Calculated properties

Formula; Symmetry; Method; net magnetization [μ_B/atom]
La2Co5Ga4; Fmmm; r²SCAN; 0.33